Computed values

## In3AsS3 (space group R3m)
DFT-r2SCAN results
density: 4.59 g/cm^3
cohesive energy per atom: 3.32 eV/atom

## Hf$_{4}$N$_{3}$ (space group R3m)
OFR2 results
density: 13.65 g/cm^3
DOS at the Fermi level: 0.49 per eV per atom

## TaMo$_{2}$O$_{8}$ (space group Cm)
r²SCAN+U results
density: 4.71 g/cm^3
decomposition energy (negative if stable): 44 meV/atom

## Cs$_{2}$CaH$_{4}$ (space group I4/mmm)
DFT-r2SCAN results
density: 3.15 g/cm^3
decomposition energy (negative if stable): -5 meV/atom
cohesive energy per atom: 2.28 eV/atom

## Li$_{3}$Mn(IO$_{3}$)$_{6}$ (space group P$\bar{1}$)
DFT-r2SCAN results
density: 4.65 g/cm^3
decomposition energy (negative if stable): 42 meV/atom
cohesive energy per atom: 3.18 eV/atom

## LaIr2B2 (space group Fddd)
r²SCAN+rVV10 results
density: 11.90 g/cm^3
decomposition energy (negative if stable): -54 meV/atom
cohesive energy per atom: 7.23 eV/atom
DOS at the Fermi level: 0.40 per eV per atom

## SmCuP$_{2}$ (space group I4/mmm)
DFT-r2SCAN results
density: 6.51 g/cm^3
decomposition energy (negative if stable): 37 meV/atom
DOS at the Fermi level: 0.19 per eV per atom

## CuPdS$_{2}$ (space group P4$_{2}$/mmc)
DFT-r2SCAN results
density: 5.37 g/cm^3
decomposition energy (negative if stable): 31 meV/atom
cohesive energy per atom: 3.82 eV/atom
DOS at the Fermi level: 0.52 per eV per atom

## Ni$_{2}$PdSe$_{2}$ (space group I4/mmm)
DFT-r2SCAN results
density: 8.10 g/cm^3
decomposition energy (negative if stable): 19 meV/atom
cohesive energy per atom: 3.98 eV/atom
DOS at the Fermi level: 0.57 per eV per atom

## CdTiO$_{3}$ (space group Pna2$_{1}$)
r²SCAN+rVV10 results
density: 6.33 g/cm^3
decomposition energy (negative if stable): 15 meV/atom
cohesive energy per atom: 5.54 eV/atom
experiment: CdTiO3 (perovskite, Pnma): density 6.32 g/cm³

## rock-salt YSb (space group Fm-3m)
DFT-r2SCAN results
density: 5.84 g/cm^3
cohesive energy per atom: 4.73 eV/atom
DOS at the Fermi level: 0.108 per eV per atom
experiment: density 5.97 g/cm³ (cubic), cohesive energy 911 kJ/mol, or 4.72 eV per atom (heats of formation)

## IrPt$_{3}$Al$_{2}$ (space group Pmma)
DFT-r2SCAN results
density: 16.00 g/cm^3
decomposition energy (negative if stable): 43 meV/atom
cohesive energy per atom: 6.03 eV/atom
DOS at the Fermi level: 0.40 per eV per atom

## BaNd$_{2}$CoO$_{5}$ (space group Immm)
r²SCAN+U results
density: 6.93 g/cm^3
decomposition energy (negative if stable): -28 meV/atom

## HfTi$_{2}$N$_{2}$ (space group Immm)
DFT-PBEsol results
density: 8.31 g/cm^3
decomposition energy (negative if stable): -23 meV/atom
DOS at the Fermi level: 0.40 per eV per atom

## Sc$_{4}$FeAl$_{3}$ (space group P4/mmm)
DFT-r2SCAN results
density: 3.54 g/cm^3
decomposition energy (negative if stable): 35 meV/atom
cohesive energy per atom: 4.31 eV/atom
DOS at the Fermi level: 0.55 per eV per atom

## CoPd7Si8 (space group P-1)
DFT-r2SCAN results
density: 7.44 g/cm^3
decomposition energy (negative if stable): 35 meV/atom
cohesive energy per atom: 4.91 eV/atom
DOS at the Fermi level: 0.24 per eV per atom

## orthorhombic LiGaSe$_{2}$
r²SCAN+rVV10 results
density: 4.22 g/cm^3
decomposition energy (negative if stable): -73 meV/atom
cohesive energy per atom: 3.55 eV/atom
experiment: density 4.24 g/cm³ (single crystal, calculated from X-ray cell)

## Ta$_{4}$Ru (space group R$\bar{3}$m)
DFT-r2SCAN results
density: 16.17 g/cm^3
decomposition energy (negative if stable): 34 meV/atom
cohesive energy per atom: 7.85 eV/atom
DOS at the Fermi level: 0.53 per eV per atom

## fluorite-type NiSi$_{2}$
DFT-r2SCAN results
density: 4.89 g/cm^3
cohesive energy per atom: 5.01 eV/atom
DOS at the Fermi level: 0.268 per eV per atom
experiment: density 4.83 g/cm³ (cubic, 298 K)

## Lu$_{2}$Fe$_{3}$Al (space group R$\bar{3}$m)
DFT-r2SCAN results
density: 9.18 g/cm^3
decomposition energy (negative if stable): 3 meV/atom
cohesive energy per atom: 4.57 eV/atom
DOS at the Fermi level: 0.66 per eV per atom

## Ca$_{4}$MnO$_{5}$ (space group C2/m)
r²SCAN+U results
density: 3.72 g/cm^3
decomposition energy (negative if stable): 17 meV/atom

## Th5Bi3 (space group P63/mcm)
r²SCAN+rVV10 results
density: 11.68 g/cm^3
decomposition energy (negative if stable): 78 meV/atom
cohesive energy per atom: 5.45 eV/atom
DOS at the Fermi level: 1.20 per eV per atom

## YBi$_{2}$Cu$_{2}$O$_{4}$Se$_{2}$ (space group I4/mmm)
r²SCAN+rVV10 results
density: 7.78 g/cm^3
decomposition energy (negative if stable): -61 meV/atom
cohesive energy per atom: 4.69 eV/atom
DOS at the Fermi level: 0.20 per eV per atom

## YBi$_{16}$Mg$_{7}$O$_{48}$ (space group Fmmm), spin polarisation off
r²SCANh results
density: 7.88 g/cm^3

## Hf$_{2}$TaMn$_{3}$ (space group P4/mmm)
DFT-r2SCAN results
density: 12.52 g/cm^3
decomposition energy (negative if stable): 116 meV/atom
cohesive energy per atom: 5.09 eV/atom
DOS at the Fermi level: 0.66 per eV per atom

## LiNbWO6 (space group P-421m)
DFT-r2SCAN results
density: 6.20 g/cm^3
decomposition energy (negative if stable): 4 meV/atom
cohesive energy per atom: 6.25 eV/atom

## Re$_{2}$Co$_{21}$B$_{6}$ (space group Fm$\bar{3}$m)
DFT-r2SCAN results
density: 9.95 g/cm^3
decomposition energy (negative if stable): 34 meV/atom
cohesive energy per atom: 5.32 eV/atom
DOS at the Fermi level: 0.95 per eV per atom

## Ca$_{2}$Ir$_{2}$Cu (space group C2/c)
DFT-r2SCAN results
density: 8.77 g/cm^3
decomposition energy (negative if stable): 77 meV/atom
cohesive energy per atom: 4.79 eV/atom
DOS at the Fermi level: 0.46 per eV per atom

## anti-K2NiF4-type Ca$_{4}$Bi$_{2}$O
DFT-r2SCAN results
density: 5.34 g/cm^3
decomposition energy (negative if stable): -59 meV/atom
cohesive energy per atom: 3.98 eV/atom

## Bi24MoSb7Te48 (space group Cm)
r²SCAN+rVV10 results
density: 7.07 g/cm^3
decomposition energy (negative if stable): 65 meV/atom
cohesive energy per atom: 2.76 eV/atom

## smithsonite (ZnCO3) (space group R-3c)
r²SCAN+rVV10 results
density: 4.51 g/cm^3
decomposition energy (negative if stable): -127 meV/atom
cohesive energy per atom: 5.21 eV/atom
experiment: density 4.4 g/cm³ (hexagonal, 293 K)

## RbNbO3 (space group C2/m)
DFT-r2SCAN results
density: 4.51 g/cm^3
decomposition energy (negative if stable): 15 meV/atom
cohesive energy per atom: 5.85 eV/atom